Computed values

Within RPBE, F at the W/TiN coincidence phase boundary, (110) plane of W against the N-terminated (111) plane of TiN (one solute atom per 0.99 nm², matched at 14:13 surface cells, rotated by 0.8°, TiN strained by 0.8% and -2.2%) (remark: not checked against measurements; an idealized interface, with no sites tried inside the TiN) is found to have a segregation energy at the most stable site, relative to a substitutional site in bulk W (negative = favorable segregation) of -3.54 eV.
F solute atom at the [1-10]-axis Σ3 symmetric tilt CSL boundary on the (111) plane of bcc W (most stable interstitial site, one solute atom per 0.70 nm²) was studied in DFT-r2SCAN (remark: this method missed its lab check), where its impurity segregation energy with respect to the substitutional position in bulk W (negative = attractive) equals -3.06 eV.